First-principles data

tantalum molybdenum oxide Ta2MoO6 (space group No. 162) / r2SCAN+SOC / density of states within about 0.2 eV of the Fermi level 0.439 states/eV per atom / largest spin moment on one atom 2.546 μB / largest orbital moment on one atom, in size 0.063 μB
ordered Al0.5Ga0.5 (space group No. 166), -0.5% (0001) biaxial strain / DFT-r2SCAN / density of states within about 0.2 eV of the Fermi level 0.368 states/eV per atom / mean Fermi velocity 15.06 10⁵ m/s
MgZr3Ir2NiIn2 (space group No. 38) / DFT (LDA) / density of states within about 0.2 eV of the Fermi level 0.605 states/eV per atom
Ga3AsBi2 (space group No. 123), at the lattice parameters of Ga3PBi2 / DFT-PBEsol / density of states within about 0.2 eV of the Fermi level 0.451 states/eV per atom
MgTiAg4 intermetallic (space group No. 65), ε = +1.5% along [100], all other strain components zero / r2SCAN+SOC / density of states within about 0.2 eV of the Fermi level 0.456 states/eV per atom
Np (space group No. 129) / DFT-PBEsol / density of states within about 0.2 eV of the Fermi level 2.075 states/eV per atom
Ca2HfZr3Ir4 (space group C222) / DFT-r2SCAN / density of states within about 0.2 eV of the Fermi level 0.690 states/eV per atom
nickel zirconium nitride NiZr4N5 (space group No. 87) / LDA (VWN) / density of states within about 0.2 eV of the Fermi level 0.510 states/eV per atom / spin polarisation near the Fermi level -36.15 % / largest spin moment on one atom 0.914 μB
ordered Mg0.5Cd0.5Pd2Ga (space group No. 123) / LDA (VWN) / density of states within about 0.2 eV of the Fermi level 0.399 states/eV per atom
Tm2O2Te (space group No. 164) / LDA (VWN) / density of states within about 0.2 eV of the Fermi level 5.153 states/eV per atom / spin polarisation near the Fermi level -96.35 % / largest spin moment on one atom 1.585 μB
Cu4Sn intermetallic (space group No. 166) / PBEsol+SOC / density of states within about 0.2 eV of the Fermi level 0.293 states/eV per atom
NpAsTe (space group P4/nmm), +2% uniaxial strain along [001] / DFT-r2SCAN / density of states within about 0.2 eV of the Fermi level 1.374 states/eV per atom / spin polarisation near the Fermi level 89.44 % / largest spin moment on one atom 3.621 μB
Cu2GeS3 (space group No. 44), at p = 2.5 GPa / PBEsol+D3(BJ) / density of states within about 0.2 eV of the Fermi level 0.076 states/eV per atom
WC-type NbN (space group P-6m2), +2.25% shear strain between [1-100] and [0001] / rMS-RPBEl / density of states within about 0.2 eV of the Fermi level 0.107 states/eV per atom / energy relative to the unstrained cell 3.924 meV/atom / shear stress 5.048 GPa
CuAgSn6 intermetallic (space group No. 148) / optB88-vdW / density of states within about 0.2 eV of the Fermi level 0.452 states/eV per atom
Hf2NbC2N (space group No. 44) / AM05 / density of states within about 0.2 eV of the Fermi level 0.288 states/eV per atom
theta-Al2Cu, -2.4% (100) biaxial strain / r2SCAN+D3(BJ) / density of states within about 0.2 eV of the Fermi level 0.307 states/eV per atom / mean in-plane stress, positive in tension -5.797 GPa
ScTa2Ga4 intermetallic (space group No. 139) / LDA (VWN) / density of states within about 0.2 eV of the Fermi level 0.405 states/eV per atom
MgNi4Ga3 intermetallic (space group No. 166), at p = 8 GPa / r2SCAN-L / density of states within about 0.2 eV of the Fermi level 0.440 states/eV per atom
BaRhRuSn2 (space group P4/nmm) / HISS (remark: doubtful: the k-mesh, or the interpolation on it, may be too coarse) / density of states within about 0.2 eV of the Fermi level 0.459 states/eV per atom
InGa2BSb4 (space group No. 160) / optB88-vdW / density of states within about 0.2 eV of the Fermi level 0.087 states/eV per atom
Mo4IrPt2Ni intermetallic (space group No. 38) / DFT-PBEsol / density of states within about 0.2 eV of the Fermi level 0.953 states/eV per atom
Y3Ir (space group Cmcm), at 8 GPa / DFT-HSE06 / density of states within about 0.2 eV of the Fermi level 0.634 states/eV per atom
Sc2AsBi (space group No. 123) / MS2 / density of states within about 0.2 eV of the Fermi level 0.129 states/eV per atom
Ag2InSbSe4 (space group No. 119), +0.5% (001) biaxial strain / DFT-r2SCAN / density of states within about 0.2 eV of the Fermi level 0.236 states/eV per atom / energy relative to the unstrained cell 0.488 meV/atom / mean in-plane stress, positive in tension 0.669 GPa
VMo2Si2C5 (space group No. 156) / DFT-PBEsol / density of states within about 0.2 eV of the Fermi level 0.545 states/eV per atom
Nb8Fe intermetallic (space group No. 139) / AM05 / density of states within about 0.2 eV of the Fermi level 0.988 states/eV per atom
titanium vanadium tin germanide TiV3Sn2Ge2 (space group No. 156) / DFT (LDA) / density of states within about 0.2 eV of the Fermi level 0.628 states/eV per atom / largest spin moment on one atom 0.000 μB
Sc4AuCu2Zn (space group R-3m) / DFT-r2SCAN / density of states within about 0.2 eV of the Fermi level 0.667 states/eV per atom / shear modulus (Hill average) 43.77 GPa / Young's modulus (Hill average) 114.1 GPa / elastic constant C11 164.6 GPa / elastic constant C12 67.92 GPa / elastic constant C13 58.69 GPa
MnCo2 (space group Fd-3m), on the lattice of TiCo2 / PBEsol+SOC / density of states within about 0.2 eV of the Fermi level 1.107 states/eV per atom / largest spin moment on one atom 3.398 μB / largest orbital moment on one atom, in size 0.082 μB
HfTaS2Se2 (space group No. 12), -1.5% (100) biaxial strain / r2SCAN+D3(BJ) / density of states within about 0.2 eV of the Fermi level 0.325 states/eV per atom / energy relative to the unstrained cell 5.854 meV/atom / mean in-plane stress, positive in tension -2.828 GPa
ReSSe (space group No. 156) / DFT (LDA) (remark: doubtful: it relaxed to a cell whose proportions differ from the given one's by over 8%) / density of states within about 0.2 eV of the Fermi level 0.709 states/eV per atom